Computed values

| Compound | Space group | Method | Remark | Hole mass (harmonic mean over directions) [m_e] |
|---|---|---|---|---|
| K1 Nb1 O6 Sc2 | C2/m, no. 12 | r²SCAN | doubtful | 2.474 |
| ordered Cs2AuP0.5Sb0.5 | Amm2, no. 38 | optB88-vdW | - | 1.052 |
| As1 Li1 O1 Sr2 | P4/mmm, no. 123 | r²SCAN+rVV10 | doubtful: the gap is so narrow that the bands may be inverted | 0.175 |
| Au1 Ir1 O2 | P6_3/mmc, no. 194 | GGA-PBEsol | doubtful: two programs disagree under PBEsol | 2.893 |